1. Au5Sb in P4/mmm: r²SCAN ε_2 at 0.5 eV excluding the intraband (Drude) term 61, ε_2 at 0.75 eV excluding the intraband (Drude) term 77, ε_2 at 1 eV excluding the intraband (Drude) term 66, ε_2 at 1.25 eV excluding the intraband (Drude) term 45, ε_2 at 1.5 eV excluding the intraband (Drude) term 29, ε_2 at 2 eV excluding the intraband (Drude) term 22
2. Sr6Fe(CN2)2N3 in P2_12_12: r²SCAN energy offset ΔE to the next same-spin valence band 0.00 eV